First-principles data

According to optB88-vdW, ZrTiNb2N4 (space group Pmmm) (on the lattice of ZrTiV2N4) has a calculated band gap of 0.00 eV.